## ordered Ti2In2.5Al0.5 (P4/m)
DFT (r2SCAN) results
magnetic moment per atom: 0.00 Bohr magnetons per atom

## Li2RaMnV2O8 (P-3)
r2SCAN+U results
magnetic moment per atom: 0.00 Bohr magnetons per atom

## Sc3SiC (Cmcm)
DFT (r2SCAN) results
magnetic moment per atom: 0.23 Bohr magnetons per atom

## Sr2YCu2NiO7 (Ima2)
r2SCAN+U results
magnetic moment per atom: 0.00 Bohr magnetons per atom

## Rb4CaPu3O12 (Im-3m)
DFT (r2SCAN) results
magnetic moment per atom: 0.30 Bohr magnetons per atom

## Ni14RuCu (Amm2)
DFT (r2SCAN) results
magnetic moment per atom: 0.71 Bohr magnetons per atom

## BaSr5Ca6 (C2/m)
DFT (r2SCAN) results
magnetic moment per atom: 0.00 Bohr magnetons per atom

## Fe13Si2 (C2/m)
DFT (r2SCAN) results
magnetic moment per atom: 2.16 Bohr magnetons per atom

## Zr3CuZn3 (Imm2)
DFT (r2SCAN) results
magnetic moment per atom: 0.24 Bohr magnetons per atom

## Sr3CrNb2O9 (P-3m1)
r2SCAN+U results
magnetic moment per atom: 0.13 Bohr magnetons per atom

## Li5AmO5 (C2/m)
DFT (r2SCAN) results
magnetic moment per atom: 0.00 Bohr magnetons per atom

## RaFe2(P2O7)2 (P-1)
r2SCAN+U results
magnetic moment per atom: 0.00 Bohr magnetons per atom

## Li4SnVO6 (C2)
r2SCAN+U results
magnetic moment per atom: 0.08 Bohr magnetons per atom

## GdLu7O12 (I212121)
DFT (r2SCAN) results
magnetic moment per atom: 0.35 Bohr magnetons per atom

## MgMn2S4 (P2/m)
DFT (r2SCAN) results
magnetic moment per atom: 0.00 Bohr magnetons per atom

## CoGaAlO4 (P41)
r2SCAN+U results
magnetic moment per atom: 0.00 Bohr magnetons per atom